formula  space group  theory  bulk elastic modulus [GPa]
tetragonal BaHgGa2Al  No. 119  PET-MAD-S 1.6 (machine-learned potential)  49
monoclinic Na2Li2HfO4  No. 12  PET-OMat-S (machine-learned potential)  72
tetragonal CuAl3N2S2  No. 115  MACE-MPA-0 (machine-learned potential)  124
trigonal Zr2CN4  No. 164  PBEsol  170
AuSnSb  F-43m  LDA  81
cubic TiRuAl2  No. 216  PBEsol  172
triclinic Al5Ge3  No. 1  MACE-MPA-0 (machine-learned potential)  45
trigonal GaAl5SbAs5  No. 156  SevenNet-l3i5 (machine-learned potential)  59